Sc4RhIn in P4/mmm was studied in DFT-PBEsol (remark: without LO-TO splitting), where its highest zone-center phonon frequency equals 242 cm⁻¹.